- an O vacancy with added NH near the interface of amorphous Al2O3 on ZnO(11-20), 0.5 Å into the amorphous Al2O3 from interface 1: HISS (remark: one site in one model; a metastable level in HSE06; the passivant doesn't stay bonded at the defect; its depth differs with its charge; the same calculation in HSE06 missed its lab check) transition level above valence band of ZnO (+2/+1) 2.07 eV